Simulation summary

## low-cristobalite SiO2(101) carrying 4.9 single (Q³) SiOH groups per 100 Å², reaction O-H* + Nb(OEt)5 → O-Nb(OEt)4* + EtOH (first ligand exchange), 1.63 nm² supercell
rev-vdW-DF2//r2SCAN+rVV10 results
remark: r2SCAN+rVV10 missed its lab check on barriers
transition-state energy above the adsorbed reactants: 0.02 eV
relative energy of the TS (separated reactants = 0): -1.43 eV
activation barrier for the reverse reaction, starting from the adsorbed products: 0.33 eV
overall energy barrier including desorption (largest rise from any state to a subsequent one): 0.96 eV

## amorphous In-Ga-Zn oxide (In:Ga:Zn = 2:3:1), In atom (neighbours O at 2.06, 2.19, 2.21 and 2.39 Å; H at 1.77 Å; nearest metal Zn at 3.18 Å; 1.72 Å from the defect) at an O vacancy holding one H (charge +1; as H on metal; the missing O was bonded to 1 In, 1 Ga and 1 Zn; nearest metals In at 1.7 Å, Zn at 2.1 Å, Ga at 2.4 Å, In at 3.2 Å and In at 3.4 Å)
r2SCAN meta-GGA results
remark: not checked against measurements; a learned potential made the glass; includes a lasting rearrangement of the glass; without the cell's charged background, about 0.2 eV higher per unit of positive charge; with the core hole its sign may differ
initial-state chemical shift of the In 1s binding energy from its mean in the defect-free film: 0.56 eV
defect-induced initial-state shift in the In 1s binding energy of the same atom: 0.17 eV

## Cl_O defect in a-In-Ga-Zn-O with a cation ratio of In:Ga:Zn = 5:1:6, fourfold O site in the pristine host, with Ga at 1.87 Å and Zn at 2.02, 2.10 and 2.14 Å
HISS results
remark: a learned potential made the glass; not checked against measurements; one site in one model; one of its charges may have a lower form; may include the glass's own relaxation; includes a lasting rearrangement of the glass
transition level ε(−/+) measured down from the CBM: -0.86 eV

## ZrO2(-111) (monoclinic, fluorinated surface, 18.0 F/nm²), ligand transfer F* + AlH(CH3)2 → H* + AlF(CH3)2, which hands H to a top Zr atom (originally bonded to 5 F and 3 O), 1.33 nm² surface cell
r2SCAN+rVV10 results
remark: the saddle may be that of another motion; the starting site has a lower form; the surface is metastable, as it has a lower form
interatomic H-Zr distance in the activated complex (bond made by the reaction): 2.07 angstrom
interatomic Al-F distance in the activated complex (bond made by the reaction): 1.78 angstrom
r(Al-H) at the TS, bond broken: 2.73 angstrom
lower bound for the TS imaginary mode (magnitude): 49 1/cm

## indium nitride, substitutional As impurity at the N site (As_N), neutral, defect concentration 1 × 10²⁰ cm⁻³
PBEsol (partly with r2SCAN force constants) + T-matrix and Boltzmann transport results
remark: the same calculation in r2SCAN missed its lab check; the host's gap nearly or wholly closes in this functional
average phonon-defect scattering rate at 0.5 THz due to the mass difference only: 0.0061 ns⁻¹
average phonon-defect scattering rate at 1 THz due to the mass difference only: 0.10 ns⁻¹
average phonon-defect scattering rate at 1.5 THz due to the mass difference only: 0.60 ns⁻¹
average phonon-defect scattering rate at 2 THz due to the mass difference only: 2.6 ns⁻¹
average phonon-defect scattering rate at 3 THz due to the mass difference only: 7.8 ns⁻¹
average phonon-defect scattering rate at 4 THz due to the mass difference only: 4.7 ns⁻¹

## alpha-alumina (R-3c, no. 167), Y–La defect pair (Y_Al–La_Al), charge -1, spin 1/2, about C1 symmetry, nucleus: O with 3 Al at 1.78 to 1.97 Å and 1 La at 2.18 Å, 3.19 Å from the atom with the most spin
DD-PBE0 on HSE06 geometries results
isotropic ¹⁷O HFCC: -61.5 MHz
axial component of the ¹⁷O hyperfine tensor, (A∥ − A_iso)/2: -7.44 MHz
¹⁷O quadrupolar coupling constant CQ: 3.62 MHz
Voronoi atomic spin population ρ: 0.112 electrons

## Si3H8* + I* ⟶ SiH3SiH2SiH2* + HI* over the Si-terminated tetragonal-phase MoSi2(112) slab precovered with 5.6 I atoms per nm², surface cell area 1.24 nm²
harmonic transition-state theory on rev-vdW-DF2 results
remark: this method missed its lab check on clean surfaces' barriers; the surface itself rearranges; the layer rearranges into a higher form than its reference, and a lower one may exist; the barrier may be far too high, as the path may not begin at the reactant's lowest pose; the search may have missed a lower arrangement of the layer
log10 of the forward reaction rate per site in s⁻¹ at unit coverages and 200 °C: -1.2
log10 of the forward reaction rate per site in s⁻¹ at unit coverages and 300 °C: 1.2
log10 of the forward reaction rate per site in s⁻¹ at unit coverages and 400 °C: 2.8
common logarithm of the rate constant of the back reaction in s⁻¹ per site, at 300 °C and unit coverages: 5.2

## ZrO2, tetragonal, S.G. P42/nmc, cation sites 3.12% Ge and 3.12% Sn, zero stress, one Zr30GeSnO64 special quasirandom structure (SQS)
r2SCAN+rVV10 results
mean Z* of Ge: 3.87 e
mean Z* of Zr: 5.43 e
mean Z* of Sn: 4.44 e
mean Z* of O: -2.67 e